{"compound": "Ca2Ir5InSi2", "space_group": "P4/mbm", "method": "r2SCAN", "(ρλ)_max (worst transport axis) [×10⁻¹⁶ Ω m²]": 35.7}